{"compound": "BiAu2Na4Sb", "space_group": "Amm2", "method": "r2SCAN+rVV10 shifted to the HSE06 gap", "computed absorption threshold measured from the band-gap energy [eV]": 0.28, "direct absorption onset at α = 10 μm⁻¹ [eV]": 1.07, "coefficient of direct absorption for 589 nm light [per μm]": 51, "ideal solar cell efficiency η (thickness L = 0.5 μm, direct absorption) [%]": 19.8}